Calculations on ScCrW4 (space group Cm) (at 6 GPa) with HSE yield a theoretical band gap of 0.00 eV.

Calculations on PbZnTe2 (space group R3m, #160) (+1% isotropic strain within the (0001) plane) with HSE06+D3 yield a theoretical band gap of 1.07 eV.

With GGA-PBEsol, we obtain for zinc-blende CdSe (space group F-43m) a theoretical band gap of 0.47 eV. In experiments on CdSe (F-43m), the band gap is 1.7 eV (zincblende, 300 K).

Calculations on rhombohedral KNbO3 (space group R3m) (+1% biaxial strain in the (10-10) plane) with GW (G₀W₀@LDA) yield a theoretical band gap of 3.54 eV.